1. Ti3Mo2C2N3 (R3m), at 12 GPa: r²SCAN mean atomic volume 10 Å3/atom
2. Zr2Nb2Ge3 (C2/m), ε_biax = +1.5% in the (001) plane: GGA-PBEsol density of electronic states g(E) within roughly 0.2 eV on either side of the Fermi level 0.451 states/eV per atom, E_strain 6.157 meV atom⁻¹, half-trace of the in-plane stress tensor (compression negative) 3.533 GPa
3. ScInPo2 (P-3m1): SG4 C13 30.17 GPa, C33 64.95 GPa, C44 24.81 GPa, polycrystalline Poisson's ratio ν (Hill average) 0.298, longitudinal wave velocity of the polycrystalline aggregate 2.769 km/s, polycrystalline transverse sound velocity 1.486 km/s
4. HfSn4Se10 (P-3m1): r2SCAN+rVV10 computed smallest valence-to-conduction band gap at the same k-point 1.217 eV